Simulation summary

At the r2SCAN+rVV10 level, the reaction Si-CH3 + H2 → Si-H + CH4 of one molecule with one Si-CH3 bond in organosilicate glass (SiCOH) with one methyl group to each Si (modelled as Si22C22O33H66) (mean over 3 typical bonds) (remark: barely checked against measurements; the glass is a bond-switching model; probably about 0.2 eV too low, to judge by coupled cluster on molecules) shows a relative TS energy ΔETS (w.r.t. the gas-phase reactant and guest-free glass) of 3.01 eV and an activation energy Ea from the lowest-energy pre-reaction state at the bond of 3.05 eV.
According to r2SCAN with semicore states, an O atom (bonded to 4 In at 2.13 to 2.38 Å) in amorphous InZnO_x (In/Zn = 2/1) (undefected host, quenched structure no. 2) (remark: such values missed their lab check; a learned potential made the glass) has a ¹⁷O QCC (C_Q) of 1.81 MHz.
According to r2SCAN+rVV10//rev-vdW-DF2, an adlayer of CHC on the Al-terminated (110) surface of Al3Ti (simulation cell of 1.4 nm² in the surface plane) (remark: not checked against measurements; the surface itself rearranges) has an average formation energy per adsorbate at a coverage of 4.3 nm⁻², relative to gas-phase CH4 and H2 of 3.18 eV, an average formation energy per adsorbate at a coverage of 5.0 nm⁻², relative to gas-phase CH4 and H2 of 3.20 eV, an average formation energy per adsorbate at a coverage of 5.7 nm⁻², relative to gas-phase CH4 and H2 of 3.29 eV and an average formation energy per adsorbate at a coverage of 7.1 nm⁻², relative to gas-phase CH4 and H2 of 3.38 eV.
According to optB88-vdW on rev-vdW-DF2 geometries, an ordered monolayer of the carboxylic acid C3H6O2 (R-COOH → RCOO* + H*, R = ethyl, H* on a surface anion) on pristine α-Al2O3(0001) (surface density 2.56 molecules per nm², 1 in each cell) (remark: not checked against measurements) has an energy change per molecule on reaction of the gas with the uncoated surface (negative if energy is released) of -2.49 eV.
At the LAK on r2SCAN geometries level, a Zn atom (bonded to 4 O; 3.59 Å from the defect) at an O vacancy (charge 0; the missing O was bonded to 3 Ga; nearest metals Ga at 1.6 Å, Ga at 1.6 Å, Ga at 2.4 Å, Ga at 3.2 Å and Zn at 3.4 Å) in amorphous 1:2:1 indium-gallium-zinc oxide (remark: such values missed their lab check; a learned potential made the glass) shows a nuclear quadrupole coupling constant C_Q of ⁶⁷Zn of 12.1 MHz.
At the r2SCAN+rVV10 level, a freestanding HfO2 membrane with (-111) faces and 5 cation layers, derived from the monoclinic P21/c polymorph (double-sided H2O adsorption, 4 per side per 44 Å² cell) (remark: this method missed its lab check) shows a specific surface energy (mean of both faces, relative to the crystal and free H2O at 0 K) of -0.40 J m-2 and a binding energy per adsorbed H2O relative to the pristine film (negative for favorable binding) of -1.291 eV.
At the PBEsol ΔSCF on HSE06 geometries level, an added C atom (bonded to 1 H at 1.09 Å and 3 O at 1.39 to 1.42 Å; 0.6 Å into the amorphous InGaZnO4 from the interface) at C on O's site with added H (charge +3; 0.3 Å into the amorphous InGaZnO4 from the interface) in a stack of amorphous Al2O3 on an amorphous InGaZnO4 substrate (remark: atoms' shifts narrowly missed their lab check; one small model of the interface; includes a wider rearrangement of the stack; atoms move off their sites; a lower structure may be missing) shows a C 1s core-level binding energy referenced to the a-InGaZnO4 VBM (calibrated against one experimental line) of 287.71 eV.
At the transition-state theory on rev-vdW-DF2//r2SCAN+rVV10 level, thiophene adsorbed on bare Cu(111) (0.88 nm² cell) (remark: this method missed its lab check on desorption) shows an activation energy for molecular desorption from the Arrhenius equation at 250 °C of 0.49 eV, a lg(k_des/s⁻¹), molecular desorption, T = 150 °C of 10.0, a lg(k_des/s⁻¹), molecular desorption, T = 250 °C of 11.1, a lg(k_des/s⁻¹), molecular desorption, T = 350 °C of 11.9 and a lg(k_des/s⁻¹), molecular desorption, T = 450 °C of 12.4.
According to dielectric-dependent r2SCAN hybrid on r2SCAN geometries, Sb on Ge's site at the 30° Shockley partial in Ge (space group Fd-3m) (Burgers vector 1/6⟨112⟩, line along ⟨110⟩, glide plane (111), core structure: glide set, with its core atoms paired along the line, one defect per 16.1 Å of line) (remark: the same calculation in r2SCAN missed its lab check in Si; an electronic state is unsure) has an Eb to the dislocation (q = +1, Eb > 0 attractive) of 0.19 eV.
At the rev-vdW-DF2 level, loss of one I atom from adsorbed SiI3CH3 to the surface, forming SiI2CH3* and I*, on Si-terminated Mo3Si(110) (remark: this method missed its lab check) shows an activation energy from the adsorbed reactant of 0.21 eV and an energy of the activated complex relative to the reactant in the gas phase of -1.96 eV.
At the ωB97M-V//ωB97X-D3(BJ) level, the gas-phase dissociative electron attachment e⁻ + Al(NEtMe)3 → Al(NEtMe)2 + NEtMe⁻ (remark: not checked against measurements) shows a minimum energy thermochemically required for the reaction at 0 K of 3.47 eV.
At the ωB97M-V//ωB97X-D3(BJ) level, gas-phase ligand exchange between Si(CH3)3(N(CH3)2) and AlCl3 to give SiCl(CH3)2(N(CH3)2) and Al(CH3)Cl2 shows an Eckart tunnelling factor κ at 100 °C for the highest TS of 1, an Eckart tunnelling factor κ at 200 °C for the highest TS of 1, an Eckart tunnelling factor κ at 300 °C for the highest TS of 1 and an Eckart tunnelling factor κ at 400 °C for the highest TS of 1.
According to DFT (r2SCAN), a Zn atom (bonded to 4 O and 1 H; to 5 O without the defect; 1.93 Å from the defect) at an O vacancy holding one H (charge -1; as H on metal; the missing O was bonded to 2 Ga and 2 Zn; nearest metals Ga at 1.4 Å, Ga at 1.7 Å, Ga at 2.1 Å, Ga at 3.0 Å and Ga at 3.6 Å) in amorphous Ga-Zn oxide (Ga:Zn = 5:1) (remark: not checked against measurements; a learned potential made the glass; metals trap two of the electrons, and in HSE06 such forms are almost never as stable as charge +1; without the cell's charged background, about 0.2 eV higher per unit of positive charge; with the core hole its sign may differ) has a Zn 1s XPS binding energy shift (initial-state approximation) referenced to the mean of all Zn sites in the defect-free film of -0.12 eV and an initial-state chemical shift of the Zn 1s XPS binding energy from the same atom's defect-free value of -0.08 eV.
According to DFT (r2SCAN), a free-standing (110) nanofilm (thickness 0.84 nm) of ruthenium monoaluminide (RuAl) (space group Pm-3m) (d = 4 ML, current parallel to [001], T = 300 K) (remark: not checked against measurements; magnetic here, unlike the bulk, perhaps spuriously; functionals differ widely on its moments) has a ballistic Landauer conductance per unit width at μ − EF = -0.2 eV of 11.7 G₀/nm, a ballistic Landauer conductance per unit width at μ − EF = -0.1 eV of 12.3 G₀/nm, a ballistic Landauer conductance per unit width at μ − EF = +0.1 eV of 10.8 G₀/nm and a ballistic Landauer conductance per unit width at μ − EF = +0.2 eV of 10.5 G₀/nm.
According to rev-vdW-DF2, PH2(ads) on CoAl(110) with Al/Co termination (remark: this method missed its lab check) has an energy of formation from PH3(g) and H2(g) of -2.04 eV.
According to r2SCAN+rVV10, the reaction [C2H3O2]* + HfCp2Cl2 → Cl* + [C2H3O2]Hf(C5H5)2Cl (HfCp2Cl2 = dichlorobis(cyclopentadienyl)hafnium) at a full inhibitor layer of acetic acid (bound by AcOH + OH* → C2H3O2* + H2O; 3.4 per nm²), less one molecule per cell, on amorphous SiO2 with 4.1 OH/nm² (lateral cell area: 1.45 nm²) (remark: not checked against measurements; one patch of a glass that a learned potential made; the slab has a lower form) has a transition-state energy relative to the separated reactants of 1.48 eV, an activation energy from the adsorbed state of 2.43 eV, a reaction energy before product desorption, relative to the separated reactants of -0.19 eV and an energy of the separated products relative to the separated reactants of 0.44 eV.
According to rev-vdW-DF2, the reaction CH3CCH* → CH3CC* + H* on Ni(111) (remark: this method missed its lab check) has an activation energy from the adsorbed reactant of 1.05 eV and an energy of the activated complex relative to the reactant in the gas phase of -1.66 eV.
At the RPBE on rescaled r2SCAN geometries level, a free-standing 3.07 nm thick (111) film of Al3Sc (space group Pm-3m) (13 atomic layers, with 3.5 N atoms/nm² adsorbed in an ordered layer on the top face, 300 K, current along [10-1]) (remark: not checked against measurements) shows a ballistic conductance per unit width of 13.9 G₀/nm, an area-normalized ballistic conductance of 0.346 ×10¹⁵ S/m², a ballistic conductance per unit area normalised by its bulk value of 0.617, a σ/σ_bulk (same constant τ) of 0.400 and a ballistic conductance relative to the clean film along the same crystal direction of 0.920.
At the r2SCAN on HSE06 geometries level, W in an interstitial position in diamond cubic elemental silicon (space group Fd-3m) (charge +1, spin 1/2, about C3v symmetry, nucleus: Si with 4 Si at 2.34 to 2.35 Å, 4.84 Å from the atom with the most spin) (remark: sensitive to the k-mesh; rough, as it's sensitive to the k-mesh; the isotropic part lacks core polarization) shows a Si-29 contact hyperfine constant of -42.1 MHz and a ²⁹Si anisotropic hyperfine parameter b (with A∥ = a + 2b) of -7.74 MHz.
According to DFT (r2SCAN), the P21/c monoclinic phase of HfO2 with N dopants at 3.12% of anion sites and charge-neutralizing O vacancies at 1.56% of sites (Hf32O61N2 cell, energetically most favorable orientation of this phase when held to the polar phase's (111) plane at +2% equibiaxial strain) (remark: not checked against measurements) has a pseudocubic lattice parameter, shortest axis of 4.955 Å, an intermediate edge length of the pseudocubic cell of 5.128 Å and a maximum pseudocubic lattice parameter of 5.307 Å.
According to one-shot HSE06 on r2SCAN+rVV10 orbitals and geometries, an unsupported 6-cation-layer Hf0.5Zr0.5O2 (010) slab cleaved from the antipolar Pbca phase (indexed using lattice parameters 10.0, 5.2 and 5.1 Å, alternating planes of hafnium and zirconium, uptake of 2 H2O per 51 Å² cell on each face) (remark: not checked against measurements; sensitive to the arrangement of H; the k-mesh can miss a band edge) has a higher of the two faces' vacuum levels minus the valence band edge energy of 7.89 eV, an ionisation energy I measured to the lower of the slab's two vacuum levels of 7.63 eV, an EA (higher-vacuum-level surface) of 2.38 eV, an electron affinity (EA) on the lower-vacuum-level side of 2.12 eV and a computed band gap (counting any surface states) of 5.51 eV.
At the HSE06 on r2SCAN+rVV10 geometries level, AbA BcB CaC AbA BcB CaC AbA BcB-stacked 8-layer MoS2 (stacking sequence read from the bottom up, capital letters denote anions) (remark: not checked against measurements) shows a VBM at Γ relative to the vacuum level above of -5.828 eV, a VBM weight on layer 1 from the bottom of 0.00 %, a VBM weight on layer 2 from the bottom of 0.00 %, a VBM weight on layer 3 from the bottom of 0.00 %, a VBM weight on layer 4 from the bottom of 2 % and a VBM weight on layer 5 from the bottom of 12 %.
At the ωB97M-V//ωB97X-D3(BJ) level, the gas-phase ion-pair formation e⁻ + Sc(OMe)3 → Sc(OMe)2⁺ + OCH3⁻ + e⁻ (remark: not checked against measurements) shows a minimum energy thermochemically required for the reaction at 0 K of 9.05 eV.
According to harmonic transition-state theory on RPBE//rev-vdW-DF2, Ta(HF)NF* → TaNF* + HF* on the N-terminated ε-TaN(10-11) surface (remark: freeing the products takes more than this barrier; a reactant or product has no intact minimum) has a log10 of the forward rate constant in s⁻¹ at 200 °C of 10.7, a log10 of the forward rate constant in s⁻¹ at 300 °C of 11.2 and a log10 of the forward rate constant in s⁻¹ at 400 °C of 11.5.